First-principles data

revTPSS run on orthorhombic Ta2Nb3W intermetallic in Cmmm (remark: doubtful: it includes the strain energy of another functional's geometry) finished: energy of mixing from Nb5W and Ta5W in the Cmmm structure = 0.070 meV/atom